Calculated properties

Crystal  Symmetry  Case  Functional  Remark  Result
(101) surface of α-cristobalite SiO₂ with 4.9 Q³ silanols per nm²  -  reaction O-Zr(NMe2)3* + H2 → O-ZrH(NMe2)2* + HNMe2 (co-reactant's ligand exchange; following O-H* + Zr(NMe2)4 → O-Zr(NMe2)3* + HNMe2; the grafted Zr is bonded to one O and one OH of the surface), cell area 1.63 nm²  HSE06-D3(BJ)//r²SCAN+rVV10  r2SCAN+rVV10 missed its lab check on barriers; the starting surface has a lower form  intrinsic activation energy (adsorbed state to transition state) 0.91 eV; ΔE‡ relative to separated reactants 0.80 eV; transition-state energy relative to the adsorbed products 0.60 eV; overall kinetic barrier (largest E_later − E_earlier over all pairs of states, counting desorption) 1.23 eV
a-GaZnO (Ga:Zn = 2:1)  -  Ga atom (with a share of the trapped electrons; neighbours O at 1.88, 1.91 and 2.04 Å; nearest metal Zn at 2.37 Å; 5.64 Å from the defect) at interstitial H (charge -1; as a hydroxyl; nearest metals Ga at 2.4 Å, Ga at 2.4 Å, Ga at 2.6 Å, Ga at 2.9 Å and Ga at 3.0 Å)  HSE06 on r²SCAN geometries  such values missed their lab check; a learned potential made the glass; metals trap two of the electrons; includes a lasting rearrangement of the glass  ⁷¹Ga NMR quadrupolar coupling parameter C_Q -30.3 MHz; EFG tensor asymmetry 0.67
corundum (Al₂O₃)  -  Si(Al)-Zr(Al) associate, charge 0, atom: O with 1 Si at 1.72 Å and 3 Al at 1.89 to 2.13 Å, 1.7 Å from the defect  r²SCAN ΔSCF  such values missed their lab check  O 1s core-level binding energy shift from the defect-free crystal 0.62 eV; O 1s BE shift due to initial-state effects, relative to the perfect lattice 0.90 eV; final-state relaxation contribution to the O 1s BE shift from the perfect-lattice value -0.28 eV
the gas-phase ion-pair formation e⁻ + WCl5(py) → WCl4(py)⁺ + Cl⁻ + e⁻  -  py: pyridine  r²SCAN-D4//ωB97X-D3(BJ)  not checked against measurements  thermochemical reaction threshold ΔE(0 K) 6.49 eV
Ge-I  -  Ga(Ge)-N(Ge) associate, at the measured lattice, charge -1, spin 1/2, about C3v symmetry, nucleus: Ge with 4 Ge at 2.44 to 2.50 Å, 2.5 Å from the atom with the most spin, mean of 6 alike  DD-PBE0 on HSE06 geometries  the cell is far too small for this state; sensitive to the k-mesh  local spin population from Voronoi analysis 0.019 electrons
WZ AlN(0001) between (0001)-oriented ruthenium plates with no voltage across them  -  8 cation planes thick, hcp Ru strained to fit the film, abrupt single-domain model, with 2/3 N added for each outermost cation at its top interface, at the bottom electrode  PBEsol on r²SCAN+rVV10 geometries  the same calculation in r2SCAN+rVV10 missed its lab check; includes any change in the interface's bonding  electron barrier with polarization pointing away from the electrode minus that with it pointing toward the electrode -0.07 eV
initially bare 4H-SiC(11-20), after adsorbing 7.5 HCl per nm²  -  1.07 nm² cell  r²SCAN+rVV10  this method missed its lab check on level shifts  E_vac(modified) − E_vac(unmodified), each relative to the potential deep in the slab 0.42 eV
Hf1 Si2  Cmcm  -  RPBE on rescaled r²SCAN geometries  not checked against measurements  area-normalized bulk ballistic conductance G_bal/A along [100] at 300 K 0.379 ×10¹⁵ S/m²
reaction Al(CH3)3* → Al(CH3)2* + CH3* on Al/Sc-terminated Al3Sc(111) precovered with 2.5 Me-amd per nm²  -  2.03 nm² cell, Me-amd: N,N'-dimethylacetamidinate  rev-vdW-DF2  this method missed its lab check on clean surfaces' barriers; the layer rearranges into a higher form than its reference, and a lower one may exist; the barrier may be too high, as the path starts above the reactants' lowest state; the surface itself rearranges  intrinsic activation energy of the surface step, from the adsorbed reactant 0.70 eV
(111) surface of silicon with one H atop every top-layer Si atom  -  etch step Cl2(g) → Cl (on a further Si) + Cl (on a further Si), with the surface's Si-Si and Si-Si parted, and Si-H formed (the first reaction of Cl2 near the Si-Si back bond of (*Si)SiCl3; once the site has reacted with 2 HCl), 1.15 nm² supercell  rev-vdW-DF2//r²SCAN+rVV10  r2SCAN+rVV10 missed its lab check on barriers; another bond may react more easily  barrier height measured from the adsorbed state 0.60 eV; energy of the transition state relative to the isolated reactants 0.35 eV; reverse reaction barrier 1.16 eV; overall activation barrier (maximum energy increase from any state to a subsequent one) 0.60 eV
pristine (100) face of MgO  -  ordered monolayer of the thiol C10H5F17S (R-SH → RS* + H*, R = 1H,1H,2H,2H-perfluorodecyl, H* on a surface anion)  r²SCAN+rVV10 on rev-vdW-DF2 geometries  not checked against measurements; a small difference, which magnifies errors; at one density or more, protons moved, so the layer isn't quite the equation's product  incremental reaction energy per added molecule (2.84 → 3.25 nm⁻², negative if exothermic) -1.6 eV; incremental reaction energy per added molecule (3.25 → 3.79 nm⁻², negative if exothermic) -2.3 eV
C₃H₆NO₂⁻ binding to [Ce(H₂O)₈]³⁺ in water to give [Ce(C₃H₆NO₂)(H₂O)₆]²⁺ with release of 2 H₂O  -  ligand, in any protonation state: β-alaninate  r²SCAN-D4/SMD//B3LYP-D4 with no outer waters  the same calculation in ωB97M-V/SMD missed its lab check; the method's mean absolute error on like measurements is 10.1 log units; Ce's f orbital was held fixed, which can move it by several kJ/mol  lg K for complex formation at 25 °C 10.7
zinc-blende ZnS  F4̄3m  Co(Zn) center, lowest-energy structure taken separately for each charge  hybrid DFT (HSE06)  not checked against measurements  variation in defect formation energy with Fermi level at the top of the valence band, charge state -1, isotropic volume change of -1.5% -26 meV; variation in defect formation energy with Fermi level at the top of the valence band, charge state -1, isotropic volume change of +1.5% 23 meV; change in defect formation energy at -2% biaxial strain in the (001) plane, most favorable orientation, charge state -1, Fermi level at the VBM -94 meV; change in defect formation energy at +2% biaxial strain in the (001) plane, most favorable orientation, charge state -1, Fermi level at the VBM -80 meV; change in defect formation energy at -1% strain under uniaxial stress along [110] for charge state -1, most favorable orientation, Fermi level at the VBM -54 meV; change in defect formation energy at +1% strain under uniaxial stress along [110] for charge state -1, most favorable orientation, Fermi level at the VBM -25 meV
bare (110)-oriented surface of rutile-structured TiO₂  -  C atom (in C6H14N; bonded to H, N and 2 C; one of 2 alike) of the adsorbed product of the step SiH3(NiPr2) → SiH3* + NiPr2*, coverage = 0.87/nm2  HSE06 ΔSCF on r²SCAN+rVV10 geometries  not checked against measurements; the product may have lower forms  core-level C 1s binding-energy shift (relative to C bonded to H, N and 2 C in gaseous SiH3(NiPr2)) -0.11 eV
reaction Si(CH3)(OC(CH3)(CHC(CH3)(O)))* → acac* + SiCH3* on Pt(111)  -  acac: acetylacetonate  harmonic transition-state theory on rev-vdW-DF2  this method missed its lab check on barriers  log10 of the forward rate constant in s⁻¹ at 200 °C 3.6; log10 of the forward rate constant in s⁻¹ at 300 °C 5.4; log10 of the forward rate constant in s⁻¹ at 400 °C 6.7; log10 of the backward rate constant in site⁻¹ s⁻¹ at 300 °C and unit coverages 10.4
bare (0001) β-Si₃N₄  -  surface Si atom (bonded to 3 N, and to N of the adsorbate; 0.2 Å below the adsorbate-free surface's top heavy atom; one of 2 alike) beside intact adsorbed Ta(NtBu)(NEt2)3, coverage = 0.67/nm2  PBEsol ΔSCF on r²SCAN+rVV10 geometries  its lab check passed, but had no case like this; the surface is metastable, as it has a lower form  EB(Si 2p3/2) (adsorbate-free surface E_vac = 0, calibrated to one experimental line) 106.65 eV; Si 2p3/2 binding energy shift relative to the substrate peak -0.08 eV
gaseous ZnEt(OMe)  -  name: ethyl(methoxo)zinc  binary-encounter-Bethe (BEB) theory on G0W0 levels//ωB97X-D3(BJ)  this method missed its lab check  peak value of the total electron ionisation cross-section Q_ion 13.9 Å²
Ta  P4₂/mnm  Hᵢ center, p(H₂) = 1 bar, compound formation neglected  r²SCAN+rVV10 on rescaled r²SCAN geometries  beyond the dilute limit, so only a formal value  log₁₀ solubility of H (H/host atomic ratio) at 100 °C 4.6; log₁₀ solubility of H (H/host atomic ratio) at 400 °C 0.8; log₁₀ solubility of H (H/host atomic ratio) at 800 °C -0.9
wurtzite GaN  P6₃mc  As(N)-V(N) associate, N↑ − N↓ equivalent to 0 μB at q = +3 and 1 μB at q = +2, higher-lying local minimum at q = +2  hybrid DFT (HSE06)  one charge is never the lowest (negative U); such energies were too low in their lab check  photon energy of vertical emission on electron capture at charge +3, if radiative 1.75 eV; E_abs for hole photoemission to the valence band from q = +3 (vertical) 1.46 eV
Ga₂O₃ in the amorphous phase  -  Ga atom (with a share of the trapped electrons; neighbours O at 1.90, 1.93 and 1.96 Å; nearest metal Ga at 2.43 Å; 1.86 Å from the defect) at an O vacancy holding one H (charge -1; as H on metal; the missing O was bonded to 3 Ga; nearest metals Ga at 1.9 Å, Ga at 1.9 Å, Ga at 2.0 Å, Ga at 2.6 Å and Ga at 3.2 Å)  DFT (r2SCAN)  not checked against measurements; a learned potential made the glass; metals trap two of the electrons; without the cell's charged background, about 0.2 eV higher per unit of positive charge; with the core hole its sign may differ  initial-state Ga 1s core-level shift (CLS) from the mean Ga binding energy in the defect-free film -0.03 eV; initial-state contribution to the Ga 1s binding energy shift, referenced to the same atom with no defect present -0.27 eV
the aqueous cleavage of the Si-O bond of Si(OH)2F-OSi(OH)3 (a cluster model of SiO2) by F⁻  -  4 further explicit waters, etchant at 1 mol/L, associative path  r²SCAN-D4/SMD//B3LYP-D4  this method missed its lab check; the change with temperature is unreliable  log₁₀(k_TST/s⁻¹) per bond (80 °C, [etchant] = 1 M) 4.1
a-InZnO (In:Zn = 1:1)  -  In atom (bonded to 6 O; 3.71 Å from the defect) at an O vacancy (charge 0; the missing O was bonded to 2 In and 2 Zn; nearest metals In at 1.7 Å, In at 2.0 Å, Zn at 2.1 Å, Zn at 2.5 Å and In at 3.6 Å)  DFT (r2SCAN)  such values missed their lab check, which had only other elements; a learned potential made the glass  C_Q(¹¹⁵In) -116 MHz; EFG tensor asymmetry 0.85
C2 Si1 Ti3  P6₃/mmc  interstitial H (Hᵢ) diffusion  PBEsol on rescaled r²SCAN geometries  not checked against measurements  migration energy Em within the (001) plane excluding ZPE 0.35 eV; migration energy Em within the (001) plane including r2SCAN ZPE 0.35 eV
layered hexagonal (held flat) AlN with Si on 6.25% of the cation sites and compensating vacancies on 2.08% of the cation sites  -  clamped to the wurtzite phase's (0001) plane at 0% biaxial strain, one quasi-random Al44Si3N48 cell  r²SCAN+rVV10  -  average effective coordination number of Al 3.6; mean bond length around Al 1.823 Å; average effective coordination number of Si 3.6; mean bond length around Si 1.715 Å; average effective coordination number of N 3.5; mean bond length around N 1.815 Å